Simulation summary

Formula & Symmetry & System & Functional & Remark & Defect formation energy of the +1 charge state for EF at the valence band edge [eV] & Defect formation energy of the -1 charge state for EF at the valence band edge [eV] \\
\hline
BaSb2O6 & P-31m & La on Ba's site, in the growth that favours it most & r²SCAN with HSE06 band edges & further charges may be stable & -3.02 & 6.54 \\